LDA + Kubo-Greenwood on PBEsol geometries predicts that P randomly substituted for Si in TiSi2 (titanium disilicide) (space group Fddd) (2.9 per 100 lattice sites, or 4% of the Si sites, atoms at rest, averaged over directions) (remark: not checked against measurements; the extrapolation to zero broadening is over 20% unsure; may be somewhat high, as the method gives the perfect crystal a resistivity too) has a residual resistivity of 5.4 μΩ cm and a residual resistivity per defect concentration of 1.9 μΩ cm per % of sites.